{"formula": "InNi2Sb(100) slab", "sg": "No. 31", "case": "film thickness 3.8 Å", "xc": "DFT-PBEsol", "mean nearest-neighbour (NN) spacing [Å]": 2.490, "film thickness measured between the outermost atomic centers [Å]": 3.296, "shortest interatomic distance d_min [Å]": 2.475}
{"formula": "GeSiTi2", "sg": "No. 47", "case": "In_Ge, 1 in every 8 substituted", "xc": "DFT-PBEsol", "DOS within ~0.4 eV of E_F [states/eV per atom]": 0.642}
{"formula": "Hf2ZrS6", "case": "sheet", "xc": "HSE03", "ionisation energy [eV]": 6.79}
{"formula": "L12 NdPt3(111) slab", "case": "film thickness 4.7 Å", "xc": "DFT (LDA)", "magnetic moment [μB per atom]": 0.71}
{"formula": "CsCl-type FeTi(110) slab", "case": "film thickness 12.4 Å", "xc": "DFT (LDA)", "electron work function [eV]": 4.53}
{"formula": "S2Se3TeTi3", "case": "ultrathin sheet", "xc": "DFT-r2SCAN", "DOS within ~0.4 eV of E_F [states/eV per atom]": 0.241}
{"formula": "Ca2CuO2Cl2 (CCOC)", "sg": "No. 139", "case": "(100) surface, film thickness 9.6 Å", "xc": "DFT-r2SCAN", "DOS within ~0.2 eV of E_F [states/eV per atom]": 0.147}
{"formula": "CaMnSi(100) slab", "sg": "No. 129", "case": "film thickness 5.9 Å", "xc": "DFT (LDA)", "magnetic moment [μB per atom]": 0.60}
{"formula": "Ge3N8Si3", "sg": "No. 6", "case": "Al_Ge (site 3 of 3), 16.7% Al-doped", "xc": "DFT-r2SCAN", "remark": "doubtful: the moment doesn't fit the electron count, so bands are partly filled on this k-mesh", "total spin moment per cell [μ_B]": 0.550, "maximum local spin moment [μ_B]": 0.150}
{"formula": "trigonal tellurium(0001) slab", "sg": "No. 152", "case": "film thickness 6.0 Å", "observed": "Te (P3121): ionisation energy = 4.9 eV (photoemission threshold)", "xc": "DFT-PBE", "ionisation energy [eV]": 5.63}
{"formula": "RhRu(100) slab", "sg": "No. 5", "case": "film thickness 9.1 Å", "xc": "DFT-PBEsol", "DOS within ~0.2 eV of E_F [states/eV per atom]": 1.242}
{"formula": "rutile germanium(IV) oxide(001) slab", "sg": "No. 136", "case": "film thickness 5.8 Å", "xc": "DFT-PBEsol", "CBM depth below vacuum [eV]": 5.60}